Q: What does r2SCAN meta-GGA give for the (10-1) surface of LiSrBO3 [P21/c] (ending in LiO over O)?
A: The outward shift δz of outer O atoms with respect to mid-slab is -0.12 Å and the outward shift δz of outer Li atoms with respect to mid-slab is -0.21 Å.

Q: What does r2SCAN meta-GGA give for the (100) surface of VW3 [Fm-3m] (ending in half a plane of VW over 2 W)?
A: The outward shift δz of outer V atoms with respect to mid-slab is -0.26 Å and the outward shift δz of outer W atoms with respect to mid-slab is -0.28 Å.

Task: estimate the r2SCAN meta-GGA result for ullmannite-type IrSbSe(110) surface [#198] (terminated by Se over Ir2SbSe).
Answer: outward shift δz of outer Se atoms with respect to mid-slab -0.02 Å

Q: What does r2SCAN meta-GGA give for MoCa3O6(01-12) surface [#148] (terminated by CaO2 over Ca)?
A: The outward shift δz of outer O atoms with respect to mid-slab is -0.04 Å and the outward shift δz of outer Ca atoms with respect to mid-slab is -0.32 Å.

Task: estimate the r2SCAN+U result for NiMg2O3(103) surface [#71] (terminated by NiMg2O3 over NiMg2O3).
Answer: outward shift δz of outer Mg atoms with respect to mid-slab -0.02 Å, outward shift δz of outer O atoms with respect to mid-slab 0.02 Å and outward shift δz of outer Ni atoms with respect to mid-slab -0.04 Å

Task: estimate the r2SCAN meta-GGA result for AlYGe(010) surface [#63] (terminated by a half layer of Al over Ge).
Answer: outward shift δz of outer Al atoms with respect to mid-slab -0.40 Å

Q: What does r2SCAN+rVV10 give for rock-salt SnTe(111) surface [#225] (terminated by a half layer of Te over Sn)?
A: The outward shift δz of outer Te atoms with respect to mid-slab is 0.16 Å.

Task: estimate the r2SCAN meta-GGA result for the (1-11) surface of Ti8GeSi7 [P-1] (ending in 4 Si over 4 Ti).
Answer: outward shift δz of outer Si atoms with respect to mid-slab 0.10 Å

Task: estimate the r2SCAN meta-GGA result for ε-SnAg3(001) surface (terminated by AgSn over 2 Ag).
Answer: outward shift δz of outer Ag atoms with respect to mid-slab -0.21 Å and outward shift δz of outer Sn atoms with respect to mid-slab -0.04 Å

Q: What does r2SCAN+rVV10 give for ordered Sb2Se1.5S1.5(010) surface [#26] (terminated by S over Sb, Se, Se and Sb)?
A: The outward shift δz of outer S atoms with respect to mid-slab is 0.14 Å.

Q: What does r2SCAN meta-GGA give for the (100) surface of Sr8Al7 [P213] (ending in Sr over Sr and 2 Sr)?
A: The outward shift δz of outer Sr atoms with respect to mid-slab is -0.31 Å.

Q: What does r2SCAN+rVV10 give for Sn3MgTe4(110) surface [#123] (terminated by Sn3MgTe4 over Sn3MgTe4)?
A: The outward shift δz of outer Mg atoms with respect to mid-slab is -0.47 Å and the outward shift δz of outer Sn atoms with respect to mid-slab is -0.14 Å.

Q: What does r2SCAN meta-GGA give for the (100) surface of BaMgGe [P4/nmm] (ending in BaMgGe over BaMgGe)?
A: The outward shift δz of outer Ba atoms with respect to mid-slab is 0.05 Å, the outward shift δz of outer Mg atoms with respect to mid-slab is -0.08 Å and the outward shift δz of outer Ge atoms with respect to mid-slab is -0.26 Å.

Task: estimate the r2SCAN meta-GGA result for AlSrSi(0001) surface [#187] (terminated by a half layer of Sr over AlSi).
Answer: outward shift δz of outer Sr atoms with respect to mid-slab -0.08 Å

Task: estimate the r2SCAN meta-GGA result for the (130) surface of Sc3IrO [Cmcm] (ending in Ir over Sc).
Answer: outward shift δz of outer Ir atoms with respect to mid-slab -0.29 Å

Q: What does r2SCAN+rVV10 give for CeRbTe2(10-14) surface [#166] (terminated by Te over RbCe)?
A: The outward shift δz of outer Te atoms with respect to mid-slab is 0.03 Å.